DFT results

We ran DD-RSH-CAM on tungsten at the niobium position in columbite Nb<sub>2</sub>MgO<sub>6</sub> (remark: further charges may be stable) and found that its (+/0) level relative to the valence band maximum is 4.36 eV, its (+/0) level's depth below the conduction band minimum is 2.17 eV, its (0/-) level relative to the valence band maximum is 5.19 eV, its (0/-) level's depth below the conduction band minimum is 1.35 eV, its (-/3-) level relative to the valence band maximum is 5.71 eV and its (-/3-) level's depth below the conduction band minimum is 0.83 eV. When fluorine at the sulfur position in Ag<sub>2</sub>GeS<sub>3</sub> (Cmc2<sub>1</sub>) (8b position, fractional coordinates 0.16, 0.2, 0.39) is calculated with r²SCAN with HSE06 band edges, the (+/-) level relative to the valence band maximum is 1.26 eV and the (+/-) level's depth below the conduction band minimum is 0.38 eV. We ran DFT-HSE06 on Au vacancy in Au2(SeO3)2(SeO4) (Cmc21) and found that its (+/-) level relative to the valence band maximum is 2.20 eV and its (+/-) level's depth below the conduction band minimum is 0.47 eV. When the complex formed by interstitial hydrogen and a native oxygen interstitial in α-Al<sub>2</sub>O<sub>3</sub> is calculated with DFT-HSE06, the (2+/+) level relative to the valence band maximum is 0.69 eV, the (2+/+) level's depth below the conduction band minimum is 7.41 eV, the (+/-) level relative to the valence band maximum is 3.53 eV and the (+/-) level's depth below the conduction band minimum is 4.57 eV. When selenium at the chlorine position in C<sub>11</sub>H<sub>16</sub>Cl<sub>3</sub>N<sub>5</sub>Pd (P-1) (2i position, fractional coordinates 0.05, 0.89, 0.79) is calculated with DFT-HSE06, the (+/0) level relative to the valence band maximum is 0.07 eV, the (+/0) level's depth below the conduction band minimum is 3.80 eV, the (0/-) level relative to the valence band maximum is 2.23 eV and the (0/-) level's depth below the conduction band minimum is 1.63 eV. We ran r²SCAN with HSE06 band edges on Li on Si's site in 4H-SiC (P63mc) (site 2a at 0 0 0) (remark: further charges may be stable) and found that its (0/-) level relative to the valence band maximum is 1.29 eV, its (0/-) level's depth below the conduction band minimum is 1.85 eV, its (-/2-) level relative to the valence band maximum is 1.76 eV, its (-/2-) level's depth below the conduction band minimum is 1.38 eV, its (2-/3-) level relative to the valence band maximum is 2.21 eV and its (2-/3-) level's depth below the conduction band minimum is 0.93 eV. When nitrogen at the sulfur position in CuSbS<sub>3</sub> (R-3) is calculated with r²SCAN+rVV10 with HSE06 band edges, the (0/-) level relative to the valence band maximum is 0.06 eV and the (0/-) level's depth below the conduction band minimum is 0.81 eV. When a missing nitrogen atom in CaN<sub>6</sub> (Fddd) (at (x, y, z) = (0.12, 0.12, 0.5), Wyckoff 16g) is calculated with DFT-HSE06, the (+/0) level relative to the valence band maximum is 3.71 eV and the (+/0) level's depth below the conduction band minimum is 1.06 eV.